Computed values

## alpha-nickel(II) sulfide in P6₃/mmc, hexagonal, (112̄0) slab, 3.4 Å thick layer
DFT (LDA) results
surface energy per unit area: 0.5 J m⁻²

## Cd5SSe2Te2 in R3m, (11-20) surface, 8.9 Å film
DFT-PBE results
surface energy per unit area: 0.2 J m⁻²

## zinc silicon nitride (ZnSiN₂) in P3m1, trigonal, (112̄0) slab, 4.6 Å thick layer
PBEsol+D3(BJ) results
remark: doubtful: it includes the strain energy of another functional's geometry
surface energy per unit area: 2.0 J m⁻²

## ZrTa₂C₃ in Pmmn, orthorhombic, (010) slab, 6.8 Å thick layer
DFT-r2SCAN results
remark: doubtful: it includes the strain energy of another functional's geometry
surface energy per unit area: 1.6 J m⁻²

## MoFeGa in I4mm, tetragonal, (100) slab, 4.3 Å thick layer
DFT-PBEsol results
remark: doubtful
surface energy per unit area: 2.8 J m⁻²

## orthorhombic iron tetraboride, (010) slab, 7.9 Å thick layer
DFT (LDA) results
remark: doubtful: it includes the strain energy of another functional's geometry
surface energy per unit area: 4.2 J m⁻²

## BaSr₂O₃ in P3̄m1, trigonal, (101̄0) slab, 12.8 Å thick layer
MACE-MPA-0 (machine-learned potential) results
surface energy per unit area: 1.2 J m⁻²

## W₂CoB₂ in Immm, orthorhombic, (100) slab, 4.7 Å thick layer
RPBE results
remark: doubtful: it includes the strain energy of another functional's geometry
surface energy per unit area: 4.1 J m⁻²